First-principles data

crystal, symmetry, theory, bulk modulus B0 [GPa]
orthorhombic Mn2LaSr3O8, "Amm2, no. 38", r2SCAN+U, 141